CsCaI2Br [Pmmm], +2% biaxial strain in the (001) plane by LDA → energy relative to the unstrained cell 4.459 meV/atom, mean in-plane stress, positive in tension 0.935 GPa
MoP [P-6m2], -2.4% uniaxial strain along [0001], other dimensions held by SevenNet-0 (machine-learned potential) → energy relative to the unstrained cell 12.30 meV/atom, uniaxial stress, positive in tension -11.53 GPa